{"formula": "Hg0.125Cd0.875Se0.125Te0.875/Hg0.3125Mg0.6875Te, coherently strained to (001)-oriented Zn0.1875Cd0.8125Te", "xc": "HSE06 with spin–orbit coupling", "electron barrier from the first layer into the second [eV]": 0.411, "hole barrier from the first layer into the second [eV]": 0.264, "calculated first layer's gap [eV]": 0.937, "calculated second layer's gap [eV]": 1.61}
{"formula": "cubic Ca3BiN (110)/cubic InAs (110) interface", "xc": "r2SCAN+rVV10 with HSE06 band edges", "valence offset (film less substrate) [eV]": 0.465, "conduction offset (film less substrate) [eV]": 0.883}
{"formula": "monoclinic Al2O3 (100)/perovskite CaSnO3 (010) interface", "xc": "r2SCAN+rVV10 with HSE06 band edges", "valence offset (film less substrate) [eV]": -0.107, "conduction offset (film less substrate) [eV]": 2.32}
{"formula": "P-3m1 MgI2(0001) on P-3m1 SrZn2As2(0001), fit 2", "xc": "r2SCAN+rVV10", "work of separation [J/m²]": 0.238, "shortest distance across [Å]": 3.42, "interface dipole [eV]": -0.387}
{"formula": "orthorhombic Ca3SiO (001) deposited on cubic Si (110), lattice match 2", "xc": "r2SCAN+rVV10", "work of separation [J/m²]": 1.83, "shortest distance across [Å]": 2.23, "interface dipole [eV]": -2.72}
{"formula": "In0.1875Ga0.8125As/Al0.8125Ga0.1875As0.8125P0.1875 on Al0.6875Ga0.3125As(110)", "xc": "HSE06 with spin–orbit coupling", "electron barrier from the first layer into the second [eV]": 0.289, "hole barrier from the first layer into the second [eV]": 0.624, "calculated first layer's gap [eV]": 1.05, "calculated second layer's gap [eV]": 1.96}
{"formula": "In deposited on Ga2AsP (110)", "xc": "r2SCAN with HSE06 band edges", "remark": "this method failed a lab check: a barrier's change between two contacts on one III–V crystal; this method failed a lab check: a barrier's change between two nitrides or other such compounds on Si or Ge", "electron barrier [eV]": 1.33, "hole barrier [eV]": 0.477}
{"formula": "trigonal Ti2O (0001) deposited on trigonal SrMg2As2 (10-11), lattice match 3", "xc": "r2SCAN+rVV10", "remark": "this method failed a lab check: work of separation", "work of separation [J/m²]": 1.58}
{"formula": "P21/c ZrO2(11-1) on C2/c BiO2(11-1)", "xc": "r2SCAN+rVV10 with HSE06 band edges", "valence offset (film less substrate) [eV]": -0.108, "conduction offset (film less substrate) [eV]": 2.78}
{"formula": "Pa-3 ZnSe2(100) on F-43m CdSe(100)", "xc": "r2SCAN+rVV10 with HSE06 band edges", "valence offset (film less substrate) [eV]": 0.350, "conduction offset (film less substrate) [eV]": 0.613}
{"formula": "(0 0 1)-oriented Rb2Se2O7 surface", "sg": "C2/c", "xc": "r2SCAN meta-GGA", "surface energy [J/m2]": 0.21}
{"formula": "cubic La (111) deposited on cubic BaS (100)", "xc": "r2SCAN+rVV10", "shortest distance across [Å]": 2.90, "interface dipole [eV]": 1.32}